First-principles data

Crystal, Symmetry, Method, Remark, Net moment [μB/atom]
Ca3ErGa2, Pmn21, r²SCAN, 4f moments left out, 0.00
Y3CH2Cl2, #156, PBE, -, 0.04
CsInH4 (cesium indium hydride), #141, r2SCAN+rVV10, -, 0.00
WC-type tantalum monocarbide, -, r²SCAN, -, 0.33
SrSn2Bi2, R-3m, r²SCAN, -, 0.00
sodium fluoroberyllate, #148, r2SCAN+rVV10, -, 0.00
InPaO4 (indium protactinium oxide), #166, r²SCAN, -, 0.00
TaOsSb, F-43m, r²SCAN, -, 0.00
Mn2ZnAs2 (manganese zinc arsenide), #10, r²SCAN, -, 0.00
silver antimony selenide, #227, r2SCAN+rVV10, -, 0.00
Ga3IrS3 (gallium iridium sulfide), #8, r2SCAN+rVV10, -, 0.00
Hg2IF3, Cm, r2SCAN+D4, -, 0.00
LaRh2Ga2 intermetallic, #129, r2SCAN+rVV10, -, 0.00
LuSbTe, #129, r²SCAN, -, 0.00
Zr3Tc2Hg intermetallic, #123, r²SCAN, -, 0.00
Ca2Mg14Ag3 intermetallic, #166, PBEsol, -, 0.00
Lu2CBr2, #166, HSE06+D3, -, 0.00
Zr2AsSe, #166, r²SCAN, -, 0.00
LiAcSb2Se, #139, r2SCAN+rVV10, -, 0.00
Ti3O4F4, #6, r²SCAN, -, 0.00
CsSrBiO3 (cesium strontium bismuth oxide), #164, r²SCAN, -, 0.00
TlH2PO3, P1, r2SCAN+rVV10, -, 0.00
AgCuSe2 (silver copper selenide), #115, r²SCAN, -, 0.00
Mo2O6·H2O, #9, r²SCAN, -, 0.00